TiTa2Al intermetallic [P4/mmm] / PET-OMAD-S (machine-learned potential) / energy of formation: -0.05 eV/atom